AsGeHf<sub>2</sub> in R-3m | r2SCAN meta-GGA | real part of the dielectric constant at a wavelength of 633 nm 11 | imaginary part of the relative permittivity at 633 nm 11
Ag<sub>2</sub>InSr in P6<sub>3</sub>/mmc | r2SCAN meta-GGA | real part of the dielectric constant at a wavelength of 633 nm -4.3 | imaginary part of the relative permittivity at 633 nm 5.8